GaInMgO6Si (R3) by HSE06 -> ρ_calc 5.616 g/cc, average distance from each atom to its closest neighbor 1.866 angstrom, unit-cell edge length a 4.990 angstrom, unit cell dimension c 13.70 angstrom, ⟨d⟩ from the Ga site to its 6 NNs 1.996 angstrom
S4SeSr3TeZn3 (C2) by HSE06 -> ρ_calc 4.460 g/cc, average distance from each atom to its closest neighbor 2.655 angstrom, unit-cell edge length a 7.487 angstrom, lattice parameter b 12.01 angstrom, unit cell dimension c 13.25 angstrom, conventional unit-cell parameter β 97.00 °
CdO6SrTaY (F-43m) by HSE06 -> ρ_calc 6.756 g/cc, average distance from each atom to its closest neighbor 2.162 angstrom, unit-cell edge length a 8.225 angstrom, ⟨d⟩ from the Cd site to its 6 NNs 2.164 angstrom
Cs2I6NaYb (Fm-3m) by HSE06 -> ρ_calc 4.428 g/cc, average distance from each atom to its closest neighbor 3.257 angstrom, unit-cell edge length a 12.24 angstrom, ⟨d⟩ from the I site to its 2 NNs 3.061 angstrom
CuPt6Sb (P4/mmm), ordered, space group P4/mmm, 67% unlike pairs by r2SCAN -> ρ_calc 18.20 g/cc, average distance from each atom to its closest neighbor 2.752 angstrom
AuF6GaNa2 (C2/m) by PBEsol -> ρ_calc 4.852 g/cc, average distance from each atom to its closest neighbor 2.002 angstrom, unit-cell edge length a 6.986 angstrom, lattice parameter b 8.669 angstrom, unit cell dimension c 5.487 angstrom, conventional unit-cell parameter β 118.5 °
BaCaHf2O6 (Amm2) by r2SCAN -> ρ_calc 7.465 g/cc, average distance from each atom to its closest neighbor 2.157 angstrom, unit-cell edge length a 8.220 angstrom, lattice parameter b 5.805 angstrom, unit cell dimension c 5.877 angstrom, ⟨d⟩ from the Hf site to its 6 NNs 2.065 angstrom
MgPdRh6 (C2/m) by PBEsol -> ρ_calc 11.13 g/cc, average distance from each atom to its closest neighbor 2.686 angstrom, unit-cell edge length a 8.528 angstrom, lattice parameter b 3.830 angstrom, unit cell dimension c 7.660 angstrom, conventional unit-cell parameter β 116.8 °
AlBiSeTe3Zn (P1) by PBEsol -> ρ_calc 5.969 g/cc, average distance from each atom to its closest neighbor 2.586 angstrom, unit-cell edge length a 5.037 angstrom, lattice parameter b 6.448 angstrom, unit cell dimension c 7.276 angstrom, ⟨d⟩ from the Bi site to its 4 NNs 2.995 angstrom
BeHg2Te3 (P-3m1) by r2SCAN -> ρ_calc 8.684 g/cc, average distance from each atom to its closest neighbor 2.872 angstrom, unit-cell edge length a 4.098 angstrom, unit cell dimension c 10.43 angstrom, ⟨d⟩ from the Be site to its 6 NNs 2.747 angstrom
Ag2C3S3 (P-1) by PBEsol -> ρ_calc 4.226 g/cc, average distance from each atom to its closest neighbor 1.789 angstrom, unit-cell edge length a 4.243 angstrom, lattice parameter b 8.485 angstrom, unit cell dimension c 8.627 angstrom, average Ag-site bond length (first coordination sphere) 2.452 angstrom
Al2C3Zr5 (R-3m) by r2SCAN -> ρ_calc 5.476 g/cc, average distance from each atom to its closest neighbor 2.443 angstrom, unit-cell edge length a 3.330 angstrom, unit cell dimension c 51.74 angstrom, average Zr-site bond length (first coordination sphere) 2.316 angstrom
CeCuPO (R-3m) by PBEsol -> ρ_calc 6.682 g/cc, average distance from each atom to its closest neighbor 2.330 angstrom, unit-cell edge length a 3.843 angstrom, unit cell dimension c 29.22 angstrom, ⟨d⟩ from the Cu site to its 4 NNs 2.329 angstrom
F3O3SeTl3 (R3m) by r2SCAN -> ρ_calc 7.565 g/cc, average distance from each atom to its closest neighbor 2.113 angstrom, unit-cell edge length a 6.001 angstrom, ⟨d⟩ from the Se site to its 6 NNs 1.830 angstrom
Br3Rb2Tl (Immm) by PBEsol -> ρ_calc 4.440 g/cc, average distance from each atom to its closest neighbor 3.341 angstrom, unit-cell edge length a 4.772 angstrom, lattice parameter b 6.734 angstrom, unit cell dimension c 14.31 angstrom, ⟨d⟩ from the Rb site to its 6 NNs 3.393 angstrom
Cd2Hf3O8 (C2/m) by r2SCAN -> ρ_calc 8.183 g/cc, average distance from each atom to its closest neighbor 2.082 angstrom, unit-cell edge length a 10.74 angstrom, lattice parameter b 6.380 angstrom, unit cell dimension c 5.450 angstrom, conventional unit-cell parameter β 105.2 °